Q: What does DFT (r2SCAN) give for trigonal Ca$_{3}$Pt$_{9}$B$_{2}$As in P$\bar{3}$m1?
A: The nearest neighbours (Pt–B) is 2.08 Å, the nearest neighbours (Pt–As) is 2.51 Å and the nearest neighbours (Ca–Pt) is 2.88 Å.

Q: What does DFT (r2SCAN) give for rhombohedral MgIrF$_{6}$ in R$\bar{3}$?
A: The nearest neighbours (Ir–F) is 1.94 Å and the nearest neighbours (Mg–F) is 1.98 Å.